crystal, case, functional, remark, initial-state O 1s binding-energy shift (relative to its element's mean in the defect-free film) [eV], initial-state O 1s binding-energy shift (relative to the same atom without the defect) [eV]
a-GaZnO (Ga:Zn = 1:2), "O atom (bonded to 1 Ga and 3 Zn; 2.87 Å from the defect) at an O vacancy holding two H (charge 0; as two H on metals; the missing O was bonded to 1 Ga and 3 Zn; nearest metals Ga at 1.8 Å, Zn at 2.1 Å, Zn at 2.2 Å, Zn at 3.1 Å and Zn at 3.2 Å)", DFT-r2SCAN, not checked against measurements; a learned potential made the glass; includes a lasting rearrangement of the glass; with the core hole its sign may differ, 0.87, 0.13
amorphous In-Ga-Zn oxide (In:Ga:Zn = 3:2:1), "O atom (bonded to 1 In and 2 Ga; 2.50 Å from the defect) at an O vacancy (charge +2; the missing O was bonded to 1 In and 2 Ga; nearest metals In at 1.9 Å, Ga at 2.2 Å, Ga at 2.7 Å, Ga at 3.4 Å and Ga at 3.5 Å)", DFT-r2SCAN, "not checked against measurements; a learned potential made the glass; includes a lasting rearrangement of the glass; without the cell's charged background, about 0.2 eV higher per unit of positive charge; with the core hole its sign may differ", -0.04, -0.03
a-InGaO (In:Ga = 3:1), "O atom (bonded to 3 In; to 4 In without the defect; 1.56 Å from the defect) at interstitial H (charge -1; as a hydroxyl; nearest metals In at 2.5 Å, In at 2.5 Å, In at 2.6 Å, In at 2.8 Å and In at 3.2 Å)", DFT-r2SCAN, "not checked against measurements; a learned potential made the glass; metals trap two of the electrons, and in HSE06 such forms are almost never as stable as charge +1; includes a lasting rearrangement of the glass; without the cell's charged background, about 0.2 eV higher per unit of positive charge; with the core hole its sign may differ", -0.56, -0.48
"amorphous mixed oxide of indium, gallium and zinc in the atomic proportions 5:1:3", "O atom (bonded to 3 In and 1 Zn; 3.72 Å from the defect) at interstitial H (charge +1; as a hydroxyl; nearest metals Ga at 2.5 Å, In at 2.6 Å, In at 2.6 Å, In at 2.9 Å and In at 3.1 Å)", DFT-r2SCAN, "not checked against measurements; a learned potential made the glass; without the cell's charged background, about 0.2 eV higher per unit of positive charge; with the core hole its sign may differ", 0.82, 0.14